[r2SCAN+rVV10 shifted to the HSE06 gap] K2Na2TeS [P4mm]: refractive index at 589 nm (across c) = 2.05, refractive index at 589 nm (along c) = 2.09
[r2SCAN+rVV10 shifted to the HSE06 gap] MnS2 [P21/m]: refractive index at long wavelengths = 3.57, electronic permittivity = 12.7, refractive index at 589 nm = 3.85, birefringence at long wavelengths = 0.924, birefringence at 589 nm = 1.103, onset of direct absorption at 1 per μm = 1.40 eV [experiment: MnS2 (hauerite, Pa-3): refractive index 2.69 (at 671 nm); MnS2 (hauerite, pyrite type, Pa-3): electronic permittivity 6.139 (infrared spectrum)]